{"formula": "ordered In0.75Al0.25P0.25As0.75", "sg": "R3m", "case": "ε_biax = +1.5% in the (0001) plane, all other strains zero", "xc": "PBE+D3(BJ)", "calculated band gap [eV]": 0.31}